DFT results

formula & system & functional & result \\
\hline
CdCl$_{2}$(OH)(H$_{2}$O)$_{2}$⁻ (aq) & TBPY-5 geometry, singlet spin state & ωB97M-V/SMD//B3LYP-D4 with no outer waters & q$_{IAO}$(Cd) 1.47 e; average IAO charge per Cl ligand -0.84 e; sum of IAO atomic charges over the OH ligand -0.85 e; average intrinsic atomic orbital (IAO) charge per coordinated water molecule 0.03 e; charge of the most positive hydrogen atom in the intrinsic atomic orbital basis 0.420 e \\
[Cd(HPO$_{4}$)(H$_{2}$O)$_{5}$] dissolved in water & distorted octahedral, singlet, ligand bound by 1 phosphoryl O, protonated at phosphoryl O; ligand, in any protonation state: phosphate & ωB97M-V/SMD//B3LYP-D4 with no outer waters & q$_{IAO}$(Cd) 1.59 e; intrinsic atomic orbital (IAO) charge of the HPO$_{4}$ ligand -1.68 e; average intrinsic atomic orbital (IAO) charge per coordinated water molecule 0.02 e; charge of the most positive hydrogen atom in the intrinsic atomic orbital basis 0.434 e \\
aqueous [Cd(C2H8N2)(H2O)4]²⁺ & octahedral, singlet, ligand bound by 2 amine N; ligand, in any protonation state: ethylenediamine & ωB97M-V/SMD//B3LYP-D4 with no outer waters & q$_{IAO}$(Cd) 1.55 e; intrinsic atomic orbital charge on the ethylenediamine ligand 0.22 e; average intrinsic atomic orbital (IAO) charge per coordinated water molecule 0.06 e; charge of the most positive hydrogen atom in the intrinsic atomic orbital basis 0.431 e \\